First-principles data

[rev-vdW-DF2] α-cristobalite SiO2(101) with 4.9 single silanols per nm², band of the bend of CH bonded to two C and Hf (mixed with the C-C stretch of CH bonded to two C and Hf; the 4th highest in wavenumber of 6 such; 2 modes per cell) at the reacting site before the step O-Hf(C5H5)(NMe2)(OH)* + H2O → O-Hf(C5H5)(OH)2* + HNMe2 (earlier: HfCp(NMe2)3 binds at O-H and loses NMe2 as HNMe2, then H2O replaces the grafted group's NMe2 with OH, releasing HNMe2), 1.6 nm² cell (remark: not checked against measurements): infrared intensity per cell for polarization perpendicular to the surface = 51 km/mol